## Sr2Cd2In6O12Te (space group Fmm2)
PBEsol results
remark: doubtful
mean electronic relative permittivity: 4.180
long-wavelength refractive index (mean over directions): 2.044